{"formula": "Ba-substituted BaTiO3 perovskite (1 Ba replacing Ti, 1 O vacancy, 8-f.u. cell)", "case": "lowest-energy config. found, stress σ = 0", "xc": "LDA", "remark": "not checked against measurements", "energy relative to 0.875 perovskite BaTiO3 + 0.25 rock-salt BaO [meV per formula unit]": 311.2}